Simulation summary

GGA-PBEsol run on anosovite-type N₅Ta₃, (001)-oriented surface, 5.1 Å film finished: electron affinity (EA) = 4.5 eV